DFT results

Hf(OMe)4 adsorbed on hydroxylated monoclinic ZrO2(-111), with 4.5 bridging OH per nm², adsorbed as the whole molecule, 0.75 per square nanometre; r2SCAN+rVV10 (remark: a bond of the surface opens); shortest bond length between an O atom of the adsorbate and an Zr atom of the surface 2.17 Å; shortest bond length between an Hf atom of the adsorbate and an O atom of the surface 2.13 Å; min. d(H···O), H-bond with surface O-H as the donor 1.80 Å; largest Δd(Hf-O) on adsorption 0.227 Å; largest Δd(C-O) on adsorption 0.027 Å